According to PET-MAD-S 1.6 (machine-learned potential), Hf2Ti2CN3 in Cm has a formation enthalpy of -1.77 eV atom⁻¹.
According to MACE-MPA-0 (machine-learned potential), CoRuNi2Si4 in Pm has a lowest optical-branch frequency at the BZ center (negative for an imaginary mode) of 122.6 cm⁻¹.
According to DFT (PBE), ordered Si0.5Ge0.5 in P6_3/mmc, No. 194 has a bulk modulus B_0 of 72 GPa.
At the PET-OMat-S (machine-learned potential) level, Ga2InBAs4 in P3m1, No. 156 shows a G_H of 32.89 GPa, an E_Hill of 84.17 GPa, a stiffness matrix element C11 of 101.3 GPa, a stiffness matrix element C12 of 42.50 GPa, a stiffness matrix element C13 of 34.79 GPa and a stiffness matrix element C33 of 151.2 GPa.
At the DFT (PBEsol) level, CuScS2 in P3m1, No. 156 shows a static relative permittivity of 19.9.
At the PET-MAD-S 1.6 (machine-learned potential) level, a 2D slab of TiZrSe2Te2 (+3% biaxial strain in its plane) shows an E_strain of 15.31 meV per atom and an average in-plane stress σ_2D (+ tensile, − compressive) of 1.844 N/m.
According to PBE+D3(BJ), Zn7SSe6 in Imm2 has a hole effective mass (harmonic mean over directions) of 0.271 mₑ.
According to r2SCAN meta-GGA, Mn4C2AsCl in P-6m2, No. 187 has an electronic DOS in a window of about ±0.2 eV centered on the Fermi energy of 0.346 states/eV per atom, an electron spin polarization in an energy window around E_F of 14.88 % and a largest single-site spin moment (m_max) of 3.310 μ_B.